Q: What does LDA on r²SCAN+rVV10 geometries give for a freestanding (100)-oriented tetragonal ZrO₂ (P42/nmc) thin film with a thickness of 8 cation layers (top and bottom surfaces each with 3 HF added per 37 Å², Miller indices of the 3.6 × 3.6 × 5.2 Å cell) (remark: not checked against measurements; it may have no barrier to the lower form; rough, as the bare film leaves this phase; only metastable)?
A: The energy change from the bare film (per HF taken up, negative if favorable) is -1.910 eV.

Task: estimate the PBEsol on r²SCAN+rVV10 geometries result for a free-standing (001) slab of polar orthorhombic (Pca21) HfO₂ with 6 cation layers (polar c axis, 4 H₂O adsorbed on each surface per 26 Å² cell, surfaces labeled by the as-cut polarization) (remark: the same calculation in r2SCAN+rVV10 missed its lab check; the film left that phase as it relaxed, and what it became depends on the search; rough, as the bare film leaves this phase).
Answer: energy change from the bare film (per H2O taken up, negative if favorable) -1.061 eV

Q: What does PBEsol on r²SCAN+rVV10 geometries give for a free-standing (011) slab of polar orthorhombic (Pca21) Hf₀.₅Zr₀.₅O₂ with 8 cation layers (spontaneous polarization along c, Hf/Zr/Hf/Zr plane sequence, 1 H₂O/37 Å² adsorbed on each face, 1 H⁺/37 Å² shifted from the + face to the − face) (remark: not checked against measurements; rough, as the bare film leaves this phase)?
A: The energy change from the bare film (per cell, taking up H2O, negative if favorable) is -2.452 eV.